Sc5Se4S in I4/m
functional: r²SCAN
formation energy: -1.90 eV per atom

ZnPt2LaSi in No. 129
functional: DFT-LDA
remark: doubtful: it includes the strain energy of another functional's geometry
formation energy: -0.97 eV per atom

Zr2WVC4 in R3m
functional: GGA-PBEsol
formation energy: -0.53 eV per atom

SnVTiTaS8 in No. 10
functional: r2SCAN+D3(BJ)
formation energy: -1.09 eV per atom

HfTe2Cl2 in No. 12
functional: r2SCAN+D3(BJ)
formation energy: -1.29 eV per atom

Ga2PdY in No. 63
functional: vdW-DF2
remark: doubtful: it includes the strain energy of another functional's geometry
formation energy: -0.57 eV per atom

Al4NPAs2 in No. 121
functional: AM05
formation energy: -0.56 eV per atom

Ti5Ge in No. 65
functional: OFR2
remark: doubtful: it includes the strain energy of another functional's geometry
formation energy: -0.26 eV per atom

Ag4CuIn in Amm2
functional: PET-MAD-S 1.6 (machine-learned potential)
formation energy: 0.07 eV per atom

Rh3MnSc2 in No. 65
functional: GGA-PBEsol
formation energy: -0.71 eV per atom

ZnIrSr2 in No. 160
functional: r²SCAN
formation energy: -0.35 eV per atom

Al3GaInAs5 in No. 8
functional: r²SCAN
formation energy: -0.54 eV per atom

NbTa3S10 in No. 1
functional: GGA-PBEsol
formation energy: -0.78 eV per atom

PdTi2Si2 in No. 127
functional: BEEF-vdW
formation energy: -0.75 eV per atom

Na5SbO5 in No. 12
functional: HSE
formation energy: -1.58 eV per atom

KCs4H5 in No. 166
functional: HSE
formation energy: -0.18 eV per atom

PdVTe4 in No. 8
functional: GGA-PBEsol
remark: doubtful: it includes the strain energy of another functional's geometry
formation energy: -0.24 eV per atom

Co2Fe3CrY2C2 in No. 69
functional: r²SCAN
remark: doubtful: the cell isn't fully relaxed
formation energy: 0.11 eV per atom

GaBiO3 in No. 148
functional: optPBE-vdW
remark: doubtful: it includes the strain energy of another functional's geometry
formation energy: -1.62 eV per atom

Ga2CuZnEu in No. 24
functional: PET-OMat-S (machine-learned potential)
formation energy: -0.38 eV per atom

SnAgFrCl6 in No. 149
functional: GGA-PBEsol
formation energy: -1.14 eV per atom

GaIn6AsP2Sb4 in No. 8
functional: r²SCAN
formation energy: -0.26 eV per atom

GaCu2BaS4 in No. 121
functional: HSE
remark: doubtful: it includes the strain energy of another functional's geometry
formation energy: -0.93 eV per atom

CsRbK2Sr4Bi4 in I4mm
functional: r2SCAN+rVV10
remark: doubtful: it includes the strain energy of another functional's geometry
formation energy: -0.84 eV per atom

In2B4SbAs5 in No. 8
functional: PET-OMAD-S (machine-learned potential)
formation energy: 0.20 eV per atom

Zn8S5Te3 in No. 8
functional: PBEsol+D3(BJ)
remark: doubtful: it includes the strain energy of another functional's geometry
formation energy: -0.48 eV per atom

Ge3Se5O in No. 1
functional: SevenNet-0 (machine-learned potential)
formation energy: -0.41 eV per atom

GaAuAg2F6 in No. 12
functional: SevenNet-l3i5 (machine-learned potential)
formation energy: -1.62 eV per atom

Sn3CuCo in No. 186
functional: r²SCAN
formation energy: 0.05 eV per atom

gallium(II) oxide (GaO) in No. 71
functional: GGA-PBEsol
formation energy: -1.58 eV per atom

Pt5Cu4 in I4/mmm
functional: HSE
remark: doubtful: it includes the strain energy of another functional's geometry
formation energy: -0.14 eV per atom

Y2OS2 in No. 14
functional: SevenNet-0 (machine-learned potential)
formation energy: -2.64 eV per atom